Fe1 Mn7 Ni2 Pd6 (No. 5) / DFT (PBEsol) (remark: not the ground state) / near-Fermi-level density of states (DOS, window half-width ≈ 0.4 eV): 0.720 states/eV per atom / spin polarization P close to the Fermi level: -47.01 % / maximum local spin moment: 3.787 μB